Simulation summary

Within HSE06, a W atom occupying a Hf lattice site (W(Hf)) in ferroelectric orthorhombic hafnium(IV) oxide (charge -2, spin 1, about C1 symmetry, nucleus: Hf with 8 O at 2.03 to 2.76 Å, 3.7 Å from the atom with the most spin) (remark: hardly checked against measurements for such a metal; this charge is never the stable one; the electron may be partly the host's own; the isotropic part lacks core polarization) is found to have a ¹⁷⁷Hf A-tensor eigenvalue of smallest magnitude of 7.17 MHz, a ¹⁷⁷Hf HFC principal value Aii (second largest in magnitude) of 7.46 MHz and a principal component of A(¹⁷⁷Hf) with the largest absolute value of 8.05 MHz.
Within HSE06, the complex formed by a F atom occupying an O lattice site and a W atom occupying a Hf lattice site (F(O)–W(Hf)) in ordered Hf0.5Zr0.5O2 (Pc) (polar orthorhombic phase, Hf and Zr in alternate (001) planes, charge 0, spin 3/2, on the O site with 2 Hf and 1 Zr at a mean 2.11 Å, about C1 symmetry, nucleus: Hf with 7 O at 2.04 to 2.23 Å, 3.33 Å from the atom with the most spin) (remark: hardly checked against measurements for such a metal; the isotropic part lacks core polarization) is found to have a ¹⁷⁷Hf A-tensor eigenvalue of smallest magnitude of 4.91 MHz, a ¹⁷⁷Hf HFC principal value Aii (second largest in magnitude) of 5.21 MHz and a principal component of A(¹⁷⁷Hf) with the largest absolute value of 5.74 MHz.
The complex formed by a La atom occupying a Hf lattice site and an Y atom occupying a Hf lattice site (La(Hf)–Y(Hf)) in zircon-type hafnium(IV) silicate (charge 0, spin 1, about C1 symmetry, nucleus: Hf with 8 O at 2.03 to 2.29 Å, 2.09 Å from the atom with the most spin) was studied in HSE06 (remark: the defect's images may have set the spin's place; the isotropic part lacks core polarization), where its ¹⁷⁷Hf A-tensor eigenvalue of smallest magnitude equals -8.42 MHz, its ¹⁷⁷Hf HFC principal value Aii (second largest in magnitude) equals -8.89 MHz and its principal component of A(¹⁷⁷Hf) with the largest absolute value equals -9.55 MHz.